According to BEEF-vdW, the neutral titanium vacancy (next to 10 Si, 2 Ti and 2 W) in WTi$_3$GeSi$_7$ (P2) (36-atom cell, chemical potentials of the pure elements) (remark: doubtful: it includes the strain energy of another functional's geometry) has a ΔE$_f$ of 3.64 eV.
According to DFT (PBEsol), Bi$_2$AuCa (P4/nmm) (remark: without LO-TO splitting) has a highest phonon wavenumber at q = 0 (without LO–TO splitting) of 171 cm^-1.
According to DFT (r2SCAN), the AlAgSr$_2$ (100) surface (P2$_1$/m) (11.9 Å slab) has a surface energy σ of 0.53 J/m².
According to WC, CaRhGeSi2 (I4mm) has a DOS near E$_F$ (about ±0.2 eV) of 0.396 states/eV per atom.
At the PBEsol+SOC level, ordered Zr$_{0.75}$Ti$_{0.25}$FeH (Fmm2) shows a DOS near E$_F$ (about ±0.4 eV) of 0.596 states/eV per atom, a largest on-site spin moment of 1.284 Bohr magnetons and a largest absolute orbital contribution to an atom's magnetic moment of 0.036 Bohr magnetons.
At the DFT (PBEsol) level, Cu$_4$Mg$_4$ScCa (P-1) shows an E$_{form}$ of -0.05 eV per atom.
At the PET-OMAD-S (machine-learned potential) level, the (110) surface of Ta3V2C5 (I4/mmm) (8.7 Å film) shows a surface energy σ of 1.48 J/m².
According to HISS+SOC, the NbHfN$_2$ (100) surface (Pbcm) (12.2 Å slab) has a DOS near E$_F$ (about ±0.2 eV) of 0.299 states/eV per atom.
At the HISS level, the ordered Hg$_{0.5}$Zn$_{0.5}$S$_{0.5}$Se$_{0.5}$ (110) surface (P222$_1$) (4.1 Å slab) shows an ionization potential of 6.61 eV.
According to hybrid DFT (HSE06), the LiCs$_2$Sb (010) surface (Cmcm) (13.1 Å slab) has an ionization potential of 2.65 eV.
According to DFT (PBEsol), a (001) film of YAgS2 (about 12 Å thick (on the ordered crystal's own axes)) has a cell length a of 6.416 angstrom, a nearest-neighbor distance averaged over all atoms of 2.588 angstrom and a height difference Δz between the highest and lowest atoms of 10.46 angstrom.
According to optPBE-vdW, the (110) surface of WCo3Al2 (P4/mmm) (7.7 Å film) (remark: doubtful: it includes the strain energy of another functional's geometry) has a surface energy σ of 2.55 J/m².